When CF5NS2 (P-1) is calculated with PBE0, the computed E_g^dir is 5.320 eV.

When In2AlGaSe4 (Cm) is calculated with HSE12s, the computed E_g^dir is 1.613 eV.

We ran PBEsol on Ga2AlP3 (I-4m2) (+1.5% biaxial strain in the (001) plane) and found that its computed E_g^dir is 1.460 eV.

We ran PBEsol on Cs3KLi2P2 (Pm) and found that its computed E_g^dir is 1.039 eV.